Computed values

[GGA-PBEsol] Sc3Se2S in Immm, (001) surface, 5.7 Å film: surface energy = 0.8 J/m²
[HSE] (11-20)-oriented ScRu₂CoGa₄ surface in R-3m, 10.6 Å slab (remark: doubtful: it includes the strain energy of another functional's geometry): surface energy = 1.6 J/m²
[GGA-PBEsol] (101)-oriented zinc aluminum selenide surface in I-42m, 9.7 Å slab: surface energy = 0.6 J/m²
[LDA] (101)-oriented scheelite-type zirconium germanate surface, 13.3 Å slab (remark: doubtful: it includes the strain energy of another functional's geometry): surface energy = 2.0 J/m²
[AM05] (10-10)-oriented YRh₂Sn surface in P6₃/mmc, 7.7 Å slab (remark: doubtful: it includes the strain energy of another functional's geometry): surface energy = 1.8 J/m²
[r²SCAN] Hf2AlN in R-3m, (11-20) surface, 4.7 Å film: surface energy = 2.0 J/m²
[LDA] (110)-oriented KSrRhH₆ surface in F-43m, 10.8 Å slab (remark: doubtful: it includes the strain energy of another functional's geometry): surface energy = 0.5 J/m²
[PET-OMAD-S (machine-learned potential)] (001)-oriented silver nitrate surface in P2₁2₁2, 10.2 Å slab: surface energy = 0.2 J/m²